Relaxed structures from a DFT study of an In vacancy near the interface of Al2O3 on As-terminated In0.5Ga0.5As(001)

They can include metastable forms and reference structures, such as a clean host or a free molecule. Learned potentials proposed many of the starting structures, and made any amorphous part.

A periodic cell (Al116As112Ga48H8In47O162, net moment 1 μB), relaxed in HSE06:
493
Lattice="11.849 11.7451 0 -11.849 11.7451 0 -0.5169 -0.4714 31.2563" pbc="T T T"
As 4.104 4.694 0.176
As -3.648 7.803 0.231
As 0.95 12.47 0.221
As -3.893 13.81 0.245
As 7.986 13.82 0.236
As 4.173 16.436 0.195
As -3.71 19.468 0.266
H 5.179 5.748 0.396
As -10.92 12.518 0.395
As -1.191 16.555 0.383
H 5.268 17.475 0.384
As 0.681 18.214 0.485
As 0.38 6.313 0.589
As 3.489 9.377 0.634
As -2.164 9.742 0.614
As 9.643 9.659 0.627
As -8.381 9.327 0.652
As -0.137 2.732 1.509
In -6.026 8.71 1.545
In 5.807 8.717 1.545
Ga 2.692 11.496 1.609
In -0.036 14.483 1.554
In -6.123 14.685 1.641
Ga -2.641 5.929 1.678
Ga -9.141 11.433 1.688
Ga -3.283 11.736 1.745
Ga 8.591 11.755 1.674
In 5.765 14.687 1.711
Ga 2.476 5.721 1.755
In -0.016 8.606 1.755
Ga 2.65 17.436 1.892
Ga -2.836 17.647 1.856
In -0.135 20.304 1.889
As -7.691 13.035 3.012
As 4.142 13.058 3.011
As -4.391 4.408 3.07
As 4.132 7.141 3.107
As -1.748 13.132 3.112
As 10.243 13.124 3.06
As -4.473 16.136 3.101
As 1.319 3.972 3.161
As -4.563 10.15 3.192
As 7.307 10.188 3.175
As 4.233 18.897 3.167
As 1.419 10.139 3.276
As 1.434 15.837 3.282
As 1.429 21.8 3.318
As -1.647 7.339 3.427
As -1.7 18.998 3.51
Ga 8.732 14.592 4.54
In 5.681 5.71 4.64
Ga 2.812 8.614 4.635
In -6.156 11.626 4.633
In -0.254 11.588 4.649
In 5.683 11.645 4.616
Ga -9.054 14.393 4.632
Ga -3.154 14.561 4.581
In -0.167 5.618 4.673
Ga -3.168 8.697 4.75
In 11.658 11.56 4.678
Ga 2.862 14.449 4.684
In 5.76 17.394 4.666
Ga 2.85 20.32 4.692
Ga 8.656 8.73 4.753
In -0.112 17.359 4.762
As 7.374 13.076 6.033
As -1.8 4.225 6.144
As 4.128 4.178 6.091
As 1.449 7.121 6.098
As -4.554 7.188 6.144
As -7.697 10.129 6.136
As 4.143 10.131 6.108
As -10.416 12.991 6.15
As 1.425 13.007 6.113
As -4.52 13.082 6.076
As -4.579 18.943 6.128
As -1.804 10.162 6.189
As 10.052 10.164 6.185
As 4.187 15.934 6.161
As -1.814 15.963 6.153
As 1.467 18.885 6.172
In -0.166 2.763 7.583
Ga -3.164 5.736 7.602
Ga 2.787 5.675 7.576
In -0.17 8.616 7.562
In -6.109 8.669 7.629
In 5.722 8.683 7.618
Ga -9.061 11.548 7.648
Ga -3.166 11.635 7.608
Ga 2.778 11.561 7.612
Ga 8.685 11.638 7.601
In -6.111 14.504 7.597
In -0.164 14.496 7.58
In 5.801 14.49 7.607
Ga 2.809 17.414 7.62
Ga -3.181 17.481 7.591
In -0.17 20.378 7.597
As 4.133 7.159 9.04
As 1.411 4.243 9.06
As -4.51 4.261 9.087
As -1.787 7.193 9.073
As -10.438 10.09 9.102
As 1.41 10.085 9.068
As -4.511 10.154 9.081
As 7.335 10.154 9.07
As -7.691 13.04 9.098
As 4.171 13.034 9.074
As -1.776 13.066 9.064
As 10.077 13.065 9.062
As -4.541 16.009 9.068
As 1.408 15.978 9.068
As -1.802 18.937 9.069
As 4.148 18.909 9.067
Ga -3.119 2.799 10.526
Ga 2.782 2.788 10.537
In -0.218 5.687 10.532
Ga 2.771 8.596 10.532
In -0.185 11.58 10.524
In 11.661 11.591 10.54
Ga -3.135 14.548 10.511
Ga 2.793 14.523 10.527
In -0.223 17.43 10.527
In 5.698 5.72 10.553
Ga -3.145 8.69 10.556
Ga 8.696 8.691 10.553
In -6.086 11.591 10.592
In 5.76 11.59 10.585
In 5.712 17.456 10.564
Ga 2.778 20.338 10.552
As -1.764 4.199 12.045
As 1.366 7.145 11.999
As -4.543 7.205 12
As -7.664 10.043 11.99
As 4.182 10.039 11.979
As -1.764 10.154 12.038
As 10.08 10.152 12.037
As -10.467 13.107 11.989
As -4.484 13.128 12.014
As 1.386 13.097 11.977
As 7.366 13.123 12.013
As -1.776 15.944 12.034
As 1.363 18.882 12.001
As -4.552 18.951 11.993
As 4.129 4.236 12.052
As 4.133 15.972 12.052
Ga -9.054 11.578 13.312
Ga 2.796 11.575 13.308
Ga -3.191 5.696 13.408
Ga -3.198 17.44 13.401
Ga 2.675 5.658 13.494
In -0.182 8.64 13.493
Ga -3.087 11.712 13.486
Ga 8.761 11.709 13.487
In -6.057 14.569 13.541
In 5.797 14.565 13.543
Ga 2.677 17.395 13.492
In -0.185 20.382 13.489
In -0.164 2.777 13.597
In -6.095 8.627 13.582
In 5.75 8.629 13.576
In -0.168 14.517 13.581
As -10.429 10.228 14.811
As 1.423 10.233 14.816
As -7.706 12.989 14.796
As 4.145 12.985 14.796
As -1.873 7.136 14.864
As 4.012 7.123 14.931
As -4.447 10.255 14.889
As 7.401 10.251 14.887
As -1.878 18.877 14.858
As 4.014 18.859 14.931
As -4.545 16.149 15.048
As -1.714 1.328 15.141
As 1.385 4.23 15.142
As -4.541 4.4 15.051
As -1.716 13.077 15.141
As 1.381 15.968 15.135
Ga -3.067 8.768 16.306
Ga 8.78 8.762 16.304
Ga -9.002 8.853 16.278
Ga 2.847 8.857 16.285
In -6.224 11.536 16.369
In 5.628 11.533 16.37
Ga -9.064 14.261 16.426
Ga 2.782 14.258 16.422
Ga -3.145 2.923 16.466
In -0.325 5.782 16.476
Ga -3.153 14.67 16.465
In -0.328 17.523 16.47
In 5.51 5.717 16.563
In -11.932 11.5 16.604
In -0.084 11.506 16.606
In 5.518 17.46 16.569
As -5.277 7.972 17.511
As 0.736 7.98 17.493
As 6.574 7.967 17.512
As 0.735 19.718 17.487
H -3.426 12.075 17.75
H 8.433 12.067 17.739
As -9.727 12.302 17.783
As 2.123 12.309 17.789
As -4.538 13.108 17.769
As 7.323 13.101 17.765
As -7.278 15.265 17.759
As 4.566 15.257 17.767
As -1.209 9.463 17.91
As -7.17 9.59 17.86
As 4.686 9.589 17.866
As -1.21 21.201 17.905
As -1.858 4.512 18.251
As -1.863 16.259 18.25
H 1.051 7.681 18.944
H 1.05 19.417 18.938
Al 3.014 3.954 19.448
Al 3.007 15.712 19.446
O -2.248 11.517 19.748
O 1.415 4.67 19.761
O -4.969 5.915 19.833
O 9.615 11.515 19.751
O 1.407 16.42 19.762
O -4.967 17.654 19.835
Al -0.159 3.755 19.869
Al -4.936 7.857 19.908
Al 6.919 7.855 19.908
Al -0.17 15.506 19.87
O 0 1.969 19.972
Al -3.213 5.726 19.976
O -0.012 13.719 19.965
Al -3.213 17.466 19.98
Al -10.279 12.797 20.077
Al 1.561 12.811 20.078
O -4.911 9.628 20.198
O 6.949 9.628 20.187
Al -4.398 13.496 20.198
Al 7.474 13.495 20.191
O -7.331 12.099 20.336
O 4.536 12.115 20.312
O -3.075 7.501 20.402
O -3.072 19.241 20.404
Al -1.441 1.062 20.512
O -2.71 2.345 20.53
Al -3.519 10.684 20.52
Al 8.34 10.681 20.516
Al -1.455 12.811 20.506
O -2.73 14.089 20.533
O 3.827 5.172 20.566
Al -6.222 10.83 20.643
Al 5.637 10.837 20.621
O -9.102 14.238 20.635
O 3.822 16.925 20.563
O 2.75 14.255 20.662
O -5.768 14.537 20.73
O 6.113 14.55 20.711
Al -7.365 13.708 20.786
Al 4.511 13.728 20.75
Al -6.373 5.762 20.88
Al 5.478 5.76 20.881
Al 2.142 5.847 21.046
O -4.726 11.92 20.96
O 7.136 11.921 20.952
O -6.398 7.527 21.096
O 5.458 7.527 21.092
Al 2.132 17.598 21.051
O -10.72 11.627 21.287
O 1.12 11.644 21.283
O 2.643 7.531 21.402
O 2.634 19.275 21.425
O -0.695 3.879 21.595
O -3.102 4.974 21.605
O 0.403 6.398 21.601
O -0.702 15.615 21.6
O -3.107 16.713 21.61
O 0.393 18.138 21.613
Al -2.012 8.264 21.662
Al -2.012 20 21.669
O -0.31 8.901 21.841
O -2.717 9.891 21.884
O 9.136 9.886 21.882
O -0.311 20.634 21.861
Al -2.506 3.34 22.017
Al -7.706 8.326 22.024
Al 4.147 8.337 22.007
O -7.12 10.045 22.032
O 4.744 10.053 22.014
Al -2.52 15.076 22.025
O -1.347 0.754 22.293
O -1.353 12.503 22.285
O -5.603 5.14 22.405
Al 1.09 7.873 22.369
Al -11.204 10.403 22.374
Al 0.637 10.417 22.366
O -5.611 16.881 22.411
Al 1.08 19.598 22.408
O 1.995 4.773 22.508
O -7.455 14.409 22.52
O 4.429 14.414 22.494
Al -5.682 15.081 22.475
Al 6.191 15.085 22.462
O 1.998 16.518 22.504
Al 0.198 4.999 22.631
Al 0.198 16.732 22.638
O -4.064 14.312 22.662
O 7.806 14.311 22.655
Al 2.725 14.95 22.718
Al 2.709 3.217 22.795
Al -3.924 5.909 22.92
Al -3.927 17.644 22.926
O -2.577 7.183 22.986
O 1.933 9.421 23.013
O -2.587 18.922 22.991
O -9.929 9.4 23.053
Al -2.122 10.868 23.228
Al 9.735 10.86 23.226
Al -0.438 1.858 23.347
O 1.234 2.441 23.343
Al -0.426 13.61 23.326
O 1.249 14.191 23.294
Al -7.073 10.986 23.597
Al 4.8 10.994 23.578
O -1.738 3.025 23.677
O -7.744 7.732 23.732
O 4.102 7.741 23.713
O -1.747 14.752 23.677
O -0.447 10.741 23.823
O -5.97 12.502 23.766
O 5.901 12.506 23.757
O -0.441 22.479 23.83
O -3.393 11.777 24.018
O 8.477 11.778 24.026
Al -4.387 13.237 24.026
Al 7.48 13.24 24.021
O 1.24 7.332 24.07
O -8.322 12.267 24.146
O 3.548 12.277 24.114
O 1.242 19.032 24.103
O -4.762 7.06 24.24
O -0.386 5.188 24.322
O -5.748 14.911 24.325
O 6.128 14.913 24.317
O -0.402 16.917 24.323
O -4.769 18.79 24.25
O -3.525 4.872 24.385
O -5.738 10.013 24.381
O 6.13 10.019 24.372
Al 4.647 13.703 24.435
O -3.536 16.606 24.39
Al 2.58 8.596 24.548
O -2.815 9.448 24.527
O 9.042 9.444 24.523
Al -7.222 13.692 24.458
O 3.207 3.306 24.645
Al -3.046 7.726 24.625
Al -9.271 8.563 24.574
O 3.236 15.055 24.605
Al -3.05 19.467 24.629
Al -6.455 7.193 24.797
Al 5.38 7.192 24.785
O 3.766 9.986 24.843
Al -1.88 4.319 24.896
O -8.1 9.977 24.869
Al -1.891 16.041 24.899
O -0.051 1.398 25.024
Al -4.155 10.455 24.956
Al 7.709 10.456 24.96
O -0.002 13.158 24.995
Al -5.159 4.646 25.109
Al -5.182 16.397 25.103
Al 1.546 14.153 25.192
Al 1.502 2.392 25.254
O 5.092 5.49 25.269
Al 0.806 6.151 25.307
O 5.122 17.231 25.275
Al 0.831 17.809 25.337
Al -11.986 11.455 25.41
Al -0.121 11.481 25.395
Al -8.836 11.455 25.699
Al 3.028 11.466 25.665
Al 3.586 4.624 25.827
O -3.961 13.425 25.814
O 7.91 13.424 25.81
Al 3.607 16.363 25.806
O 2.442 5.891 25.943
O -2.267 6.979 25.949
O 1.363 10.755 25.928
O 2.497 17.661 25.949
Al -6.542 9.854 26.006
Al 5.316 9.855 25.989
O -10.507 10.76 25.993
O -2.267 18.739 25.96
O 1.009 15.459 26.218
O 0.942 3.641 26.315
O -6.521 8.096 26.329
O 5.317 8.098 26.312
O 2.23 8.443 26.303
O -9.4 13.051 26.313
O 2.471 13.065 26.272
O -6.92 13.725 26.276
O 4.953 13.74 26.262
O 2.223 20.189 26.33
O -1.981 3.469 26.441
O -1.986 15.207 26.449
O -1.518 11.818 26.476
O 10.331 11.782 26.506
Al -2.307 1.668 26.592
O -4.756 10.271 26.592
O 7.108 10.253 26.594
Al -2.337 13.427 26.611
O -5.041 15.858 26.75
O -4.995 4.114 26.76
Al -5.304 14.096 26.762
Al 6.568 14.097 26.763
O 0.292 6.747 26.89
O -7.45 11.109 26.901
O 4.421 11.126 26.868
O 0.309 18.448 26.918
Al -1.27 7.567 27.248
Al -1.249 19.297 27.245
O -0.704 9.268 27.256
Al 1.137 9.564 27.329
O -0.692 20.999 27.29
O 3.516 15.607 27.449
Al 1.14 21.295 27.369
O 3.505 3.862 27.465
Al 2.124 6.992 27.471
Al 3.509 13.789 27.531
Al 2.163 18.73 27.481
Al -8.363 13.792 27.558
Al 1.057 3.654 28.045
Al 5.191 7.619 28.044
Al -1.219 10.841 27.976
Al 10.628 10.824 28.015
Al 1.125 15.414 27.961
Al -6.628 7.621 28.063
O 3.814 6.529 28.242
Al -4.153 10.031 28.245
Al -2.163 3.712 28.265
O -3.419 8.483 28.328
Al 7.687 10.019 28.258
Al -2.151 15.467 28.308
Al -5.095 16.606 28.347
O 3.851 18.276 28.263
O -2.469 1.938 28.354
Al -5.065 4.85 28.367
O -5.232 6.587 28.427
O 6.578 6.593 28.427
O 8.403 8.47 28.383
O 0.467 11.141 28.363
O -2.479 13.696 28.376
O -4.958 13.775 28.424
O 6.902 13.776 28.428
O -11.402 11.123 28.478
O 1.778 8.463 28.646
Al 4.752 11.226 28.633
O 1.858 13.884 28.602
O 1.838 2.132 28.671
O 1.648 5.295 28.723
O -2.802 11.137 28.692
O 9.046 11.115 28.726
Al -7.099 11.229 28.661
O -0.481 15.858 28.658
O -3.385 16.674 28.746
O 1.7 17.041 28.697
O 1.793 20.193 28.673
O -0.542 4.094 28.791
O -3.367 4.888 28.827
O -1.509 6.757 28.829
O -7.141 9.161 28.795
O 4.702 9.164 28.77
O -1.501 18.507 28.832
O -7.4 13.091 28.912
O 4.459 13.09 28.897
Al 3.6 4.896 28.976
O -5.301 11.175 29.011
O 6.545 11.178 29.003
Al 3.632 16.635 28.974
Al -3.396 6.898 29.099
Al -3.406 18.609 29.095
O 2.981 11.049 29.167
O -8.872 11.052 29.238
Al -3.859 12.56 29.201
Al 7.996 12.552 29.197
O 5.439 15.847 29.209
O -6.419 15.853 29.219
Al 1.557 12.212 29.336
Al -0.073 17.483 29.326
Al -0.097 5.743 29.431
Al -10.303 12.218 29.411
Al -8.777 9.279 29.603
Al 3.061 9.29 29.574
Al -6.181 14.115 29.698
Al 5.67 14.105 29.7
H -2.317 9.555 30.44
H -2.299 21.12 30.451

A periodic cell (Al116As112Ga48H8In47O162, charge -1), relaxed in HSE06:
493
Lattice="11.849 11.7451 0 -11.849 11.7451 0 -0.5169 -0.4714 31.2563" pbc="T T T"
As 4.13 4.683 0.175
As -3.612 7.844 0.206
As 0.942 12.464 0.219
As -3.887 13.805 0.239
As 4.175 16.399 0.195
As 7.98 13.827 0.254
As -3.705 19.463 0.271
H 5.217 5.727 0.387
As -10.923 12.527 0.396
As -1.19 16.544 0.388
H 5.285 17.421 0.394
As 0.687 18.201 0.499
As 0.484 6.352 0.562
As 3.492 9.345 0.634
As 9.646 9.656 0.636
As -2.15 9.78 0.59
As -8.374 9.326 0.657
Ga -2.46 5.542 1.273
In -5.969 8.717 1.447
As -0.141 2.752 1.516
In 5.817 8.728 1.553
Ga 2.656 11.447 1.614
In -0.031 14.475 1.562
In -6.114 14.663 1.64
Ga -9.145 11.43 1.682
Ga 8.591 11.763 1.678
Ga 2.521 5.733 1.758
In -0.119 8.547 1.828
Ga -3.269 11.729 1.751
In 5.746 14.649 1.795
Ga 2.672 17.428 1.898
Ga -2.833 17.639 1.86
In -0.132 20.298 1.892
As -7.695 13.028 3.012
As 4.096 13.007 3.023
As -4.417 4.39 3.09
As 4.156 7.147 3.121
As -1.741 13.126 3.123
As 10.232 13.138 3.068
As -4.469 16.123 3.103
As 4.262 18.902 3.14
As 1.316 3.997 3.161
As -4.559 10.131 3.172
As 7.316 10.187 3.186
As -1.822 7.161 3.266
As 1.388 10.091 3.276
As 1.441 15.83 3.284
As 1.428 21.797 3.319
As -1.699 18.991 3.514
In -0.229 5.659 4.622
In 5.689 5.7 4.645
Ga 2.8 8.599 4.642
In -6.149 11.604 4.612
In 5.669 11.626 4.623
Ga -9.066 14.396 4.619
Ga -3.15 14.55 4.585
Ga 8.672 14.585 4.553
Ga -3.147 8.614 4.681
In -0.26 11.558 4.651
In 11.649 11.564 4.665
Ga 2.845 14.422 4.694
In 5.734 17.35 4.659
Ga 2.866 20.303 4.667
Ga 8.658 8.724 4.758
In -0.108 17.349 4.761
As -1.808 4.217 6.13
As 4.127 4.167 6.088
As 1.427 7.099 6.085
As -4.568 7.162 6.125
As -7.695 10.117 6.127
As 4.133 10.113 6.118
As -10.419 12.987 6.144
As 1.407 12.984 6.123
As 7.359 13.045 6.056
As -4.522 13.065 6.07
As -4.574 18.933 6.136
As -1.824 10.112 6.156
As 10.055 10.16 6.187
As 4.158 15.917 6.173
As -1.813 15.956 6.157
As 1.473 18.879 6.165
In -0.18 8.601 7.549
In -0.18 2.759 7.566
Ga -3.175 5.72 7.583
Ga 2.771 5.66 7.562
In -6.107 8.647 7.61
In 5.715 8.667 7.62
Ga -9.062 11.538 7.632
Ga 2.77 11.546 7.617
Ga -3.168 11.599 7.583
Ga 8.676 11.617 7.61
In -6.112 14.489 7.587
In -0.173 14.481 7.584
In 5.788 14.479 7.605
Ga 2.793 17.399 7.624
Ga -3.178 17.472 7.595
In -0.166 20.37 7.587
As 4.12 7.142 9.036
As -4.517 4.249 9.083
As 1.403 4.227 9.055
As -1.797 7.178 9.065
As -10.438 10.083 9.098
As -4.518 10.135 9.074
As 1.398 10.067 9.068
As 7.328 10.134 9.079
As -7.694 13.029 9.092
As -1.789 13.04 9.054
As 4.16 13.023 9.08
As 10.072 13.056 9.059
As -4.544 15.995 9.066
As 1.394 15.965 9.076
As -1.799 18.93 9.07
As 4.142 18.899 9.062
Ga -3.126 2.788 10.519
Ga 2.776 2.776 10.529
In -0.226 5.676 10.521
In 5.691 5.706 10.545
Ga 2.763 8.581 10.528
Ga -3.15 8.675 10.547
In -0.192 11.567 10.518
In 11.658 11.583 10.531
Ga -3.14 14.529 10.502
Ga 2.784 14.511 10.529
In -0.231 17.419 10.53
Ga 2.775 20.328 10.546
Ga 8.693 8.676 10.555
In -6.089 11.578 10.581
In 5.753 11.579 10.584
In 5.706 17.445 10.556
As -1.77 4.189 12.041
As 1.359 7.13 11.997
As -4.55 7.193 11.998
As -7.668 10.034 11.988
As 4.174 10.027 11.978
As -1.771 10.142 12.036
As 10.077 10.144 12.036
As -10.471 13.096 11.987
As -4.491 13.115 12.011
As 1.377 13.084 11.978
As 7.361 13.112 12.012
As -1.784 15.928 12.033
As -4.559 18.935 11.992
As 1.36 18.874 12.001
As 4.123 4.224 12.05
As 4.127 15.964 12.052
Ga -9.057 11.569 13.31
Ga 2.791 11.564 13.307
Ga -3.195 5.686 13.403
Ga -3.204 17.426 13.398
Ga 2.67 5.646 13.491
In -0.187 8.63 13.487
Ga -3.091 11.701 13.481
Ga 8.757 11.7 13.484
In -6.061 14.558 13.537
In 5.792 14.556 13.539
Ga 2.673 17.387 13.491
In -0.189 20.373 13.486
In -0.169 2.768 13.591
In -6.099 8.618 13.576
In 5.745 8.62 13.571
In -0.173 14.507 13.579
As -10.434 10.22 14.811
As 1.417 10.221 14.815
As -7.71 12.981 14.797
As 4.141 12.977 14.796
As -1.878 7.126 14.862
As 4.007 7.113 14.929
As -4.451 10.245 14.888
As 7.396 10.242 14.885
As -1.884 18.867 14.854
As 4.009 18.852 14.931
As -4.551 16.138 15.049
As -1.718 1.32 15.141
As 1.38 4.219 15.142
As -4.544 4.39 15.05
As -1.722 13.067 15.141
As 1.376 15.959 15.135
Ga -9.006 8.847 16.277
Ga -3.07 8.758 16.303
Ga 2.844 8.849 16.282
Ga 8.774 8.753 16.3
In -6.226 11.527 16.368
In 5.626 11.526 16.37
Ga 2.779 14.25 16.421
Ga -9.069 14.251 16.427
Ga -3.149 2.914 16.465
In -0.329 5.774 16.473
Ga -3.158 14.66 16.464
In -0.333 17.516 16.468
In 5.506 5.71 16.562
In -11.937 11.493 16.603
In -0.088 11.497 16.605
In 5.516 17.453 16.565
As -5.28 7.967 17.511
As 0.732 7.971 17.492
As 6.569 7.962 17.513
As 0.728 19.713 17.487
H 8.43 12.061 17.746
H -3.429 12.069 17.753
As -9.733 12.293 17.785
As 2.118 12.301 17.789
As -4.541 13.102 17.773
As 7.321 13.095 17.771
As -7.283 15.261 17.759
As 4.563 15.254 17.766
As -1.213 9.454 17.909
As -7.174 9.584 17.86
As 4.679 9.582 17.864
As -1.218 21.194 17.903
As -1.859 4.509 18.255
As -1.867 16.258 18.254
H 1.045 7.669 18.943
H 1.04 19.408 18.938
Al 3.015 3.957 19.449
Al 3.008 15.712 19.446
O -2.243 11.52 19.75
O 1.417 4.676 19.764
O -4.967 5.917 19.834
O 9.622 11.522 19.757
O 1.408 16.423 19.763
O -4.965 17.658 19.84
Al -0.158 3.762 19.875
Al -4.933 7.859 19.907
Al 6.92 7.859 19.909
Al -0.169 15.51 19.872
O 0.002 1.976 19.976
Al -3.211 5.727 19.977
O -0.01 13.724 19.966
Al -3.211 17.47 19.985
Al -10.279 12.8 20.078
Al 1.563 12.815 20.076
O -4.907 9.631 20.195
O 6.953 9.635 20.186
Al -4.395 13.497 20.202
Al 7.479 13.499 20.197
O -7.324 12.103 20.334
O 4.545 12.118 20.314
O -3.073 7.503 20.398
O -3.072 19.245 20.409
Al -1.437 1.069 20.52
O -2.707 2.35 20.537
Al -3.514 10.686 20.519
Al 8.347 10.686 20.518
Al -1.451 12.814 20.509
O -2.728 14.091 20.537
O 3.831 5.177 20.564
Al -6.217 10.833 20.644
Al 5.646 10.844 20.633
O -9.099 14.239 20.627
O 3.824 16.929 20.559
O 2.753 14.254 20.651
O -5.765 14.538 20.731
O 6.117 14.552 20.714
Al -7.363 13.711 20.785
Al 4.512 13.732 20.75
Al -6.372 5.765 20.88
Al 5.479 5.766 20.885
Al 2.145 5.852 21.049
O -4.72 11.921 20.963
O 7.144 11.924 20.961
Al 2.134 17.601 21.049
O -6.396 7.53 21.094
O 5.46 7.533 21.095
O -10.723 11.632 21.288
O 1.123 11.648 21.283
O 2.647 7.535 21.403
O 2.635 19.279 21.421
O -0.691 3.886 21.602
O -3.103 4.976 21.607
O 0.409 6.401 21.607
O -0.7 15.62 21.602
O -3.105 16.717 21.615
O 0.395 18.14 21.612
Al -2.008 8.264 21.659
Al -2.012 20.006 21.673
O -0.306 8.904 21.839
O -2.713 9.891 21.882
O 9.138 9.893 21.887
O -0.31 20.638 21.86
Al -2.504 3.346 22.027
Al -7.705 8.329 22.023
Al 4.149 8.344 22.012
O -7.12 10.049 22.029
O 4.752 10.059 22.022
Al -2.517 15.079 22.029
O -1.346 0.766 22.301
O -1.348 12.505 22.288
O -5.604 5.144 22.404
Al 1.094 7.878 22.371
Al -11.207 10.408 22.377
Al 0.641 10.421 22.365
O -5.61 16.884 22.413
Al 1.082 19.603 22.404
O 2.005 4.781 22.511
O -7.455 14.414 22.517
O 4.428 14.421 22.492
Al -5.681 15.083 22.477
Al 6.192 15.088 22.465
O 2.003 16.526 22.504
Al 0.208 5.002 22.641
Al 0.202 16.736 22.64
O -4.061 14.314 22.665
O 7.808 14.316 22.661
Al 2.731 14.961 22.735
Al 2.714 3.225 22.808
Al -3.926 5.911 22.921
Al -3.926 17.648 22.932
O -2.578 7.184 22.98
O -9.928 9.405 23.049
O 1.943 9.428 23.009
O -2.586 18.927 22.996
Al -2.118 10.865 23.23
Al 9.732 10.866 23.235
O 1.234 2.455 23.345
Al -0.42 13.612 23.328
O 1.251 14.204 23.296
Al -0.437 1.872 23.355
Al -7.074 10.989 23.595
Al 4.806 11.001 23.588
O -1.735 3.04 23.688
O -7.743 7.734 23.729
O 4.104 7.745 23.716
O -1.743 14.753 23.68
O -0.444 10.738 23.823
O -5.969 12.504 23.763
O 5.905 12.514 23.762
O -0.443 22.479 23.833
O -3.393 11.773 24.013
O 8.48 11.789 24.037
Al -4.385 13.235 24.026
Al 7.481 13.252 24.034
O 1.237 7.349 24.075
O -8.322 12.271 24.144
O 3.553 12.284 24.12
O 1.243 19.039 24.098
O -4.76 7.065 24.242
O 7.08 7.052 24.248
O -0.378 5.197 24.328
O -5.748 14.913 24.323
O 6.127 14.919 24.317
O -0.402 16.922 24.323
O -3.529 4.876 24.385
O -5.739 10.013 24.373
O 6.136 10.03 24.383
Al 4.652 13.708 24.447
O -3.535 16.608 24.395
O -2.811 9.445 24.524
O 9.041 9.453 24.525
Al -7.219 13.694 24.463
O 3.212 3.308 24.649
Al -3.037 7.721 24.623
Al -9.271 8.568 24.574
Al 2.584 8.605 24.551
O 3.239 15.06 24.611
Al -3.053 19.476 24.632
Al -6.455 7.196 24.797
Al 5.381 7.194 24.789
O 3.773 9.993 24.848
Al -1.878 4.341 24.909
O -8.1 9.981 24.865
Al -4.155 10.45 24.947
Al -1.889 16.041 24.904
O -0.041 1.397 25.021
Al 7.713 10.468 24.974
O 0.011 13.151 24.99
Al -5.16 4.649 25.116
Al -5.182 16.395 25.108
Al 1.548 14.152 25.199
Al 1.507 2.392 25.26
O 5.094 5.492 25.271
Al 0.794 6.179 25.32
O 5.12 17.235 25.275
Al 0.828 17.823 25.334
Al -11.987 11.458 25.414
Al -0.115 11.475 25.396
Al -8.834 11.457 25.701
Al 3.034 11.471 25.672
Al 3.582 4.63 25.832
O -3.957 13.425 25.811
O 7.906 13.434 25.823
Al 3.606 16.37 25.814
O 2.432 5.892 25.943
O -2.232 6.959 25.923
O 1.373 10.754 25.924
O 2.491 17.663 25.948
Al -6.541 9.857 26.001
Al 5.322 9.859 26
O -10.506 10.762 25.99
O -2.274 18.75 25.966
O 1.005 15.454 26.224
O 0.945 3.632 26.324
O -6.529 8.101 26.326
O 5.325 8.101 26.314
O 2.241 8.442 26.304
O -9.393 13.051 26.316
O 2.478 13.069 26.279
O -6.913 13.719 26.276
O 4.957 13.751 26.27
O 2.223 20.191 26.33
O -1.98 3.48 26.448
O -1.51 11.825 26.474
O 10.331 11.796 26.511
O -1.984 15.206 26.452
Al -2.311 1.682 26.607
O -4.753 10.265 26.582
O 7.114 10.256 26.605
Al -2.337 13.428 26.616
O -4.998 4.123 26.766
Al -5.3 14.091 26.767
Al 6.569 14.106 26.787
O -5.036 15.853 26.752
O 0.286 6.77 26.907
O -7.446 11.109 26.898
O 4.427 11.132 26.875
O 0.303 18.46 26.908
O -0.691 9.283 27.242
Al -1.304 7.593 27.263
Al 1.147 9.562 27.328
Al -1.252 19.305 27.251
O -0.695 21.009 27.29
Al 1.139 21.299 27.369
O 3.518 3.859 27.463
Al 2.127 6.991 27.479
Al 3.509 13.797 27.543
O 3.51 15.614 27.456
Al 2.153 18.73 27.487
Al -8.356 13.789 27.565
Al 5.198 7.621 28.047
Al -1.204 10.848 27.977
Al 10.629 10.834 28.02
Al 1.128 15.42 27.966
Al 1.061 3.654 28.052
Al -6.639 7.628 28.063
O 3.824 6.527 28.238
O -3.329 8.471 28.218
Al -4.123 10.009 28.224
Al -2.158 3.73 28.277
Al 7.692 10.028 28.272
Al -2.148 15.462 28.319
Al -5.088 16.607 28.348
O 3.846 18.278 28.263
O -2.466 1.954 28.366
Al -5.06 4.877 28.369
O -5.229 6.616 28.41
O 6.586 6.594 28.426
O 8.407 8.476 28.392
O 0.483 11.148 28.359
O -2.476 13.692 28.38
O -4.954 13.758 28.424
O 6.903 13.787 28.449
O -11.399 11.13 28.475
O 1.791 8.471 28.646
Al 4.759 11.24 28.643
O 1.861 13.888 28.608
O 1.848 2.134 28.676
O 1.667 5.295 28.711
O -2.793 11.131 28.682
O 9.048 11.127 28.733
Al -7.092 11.214 28.66
O -0.479 15.857 28.665
O -3.379 16.674 28.748
O 1.692 17.056 28.695
O 1.784 20.196 28.673
O -0.532 4.106 28.795
O -3.363 4.91 28.815
O -1.498 6.763 28.841
O -7.155 9.168 28.791
O 4.711 9.166 28.77
O -1.497 18.51 28.837
O -7.388 13.081 28.913
O 4.465 13.102 28.901
Al 3.608 4.895 28.976
O -5.286 11.146 28.997
O 6.548 11.184 29.013
Al 3.638 16.64 28.986
Al -3.386 6.932 29.103
Al -3.402 18.613 29.104
O -8.874 11.053 29.235
O 2.993 11.055 29.181
Al -3.863 12.539 29.203
Al 8 12.565 29.221
O -6.407 15.847 29.214
O 5.442 15.867 29.205
Al 1.565 12.215 29.347
Al -0.078 17.48 29.346
Al -0.078 5.763 29.423
Al -10.3 12.22 29.418
Al -8.789 9.283 29.61
Al 3.072 9.293 29.582
Al -6.172 14.11 29.703
Al 5.666 14.124 29.724
H -2.229 9.647 30.449
H -2.288 21.113 30.462
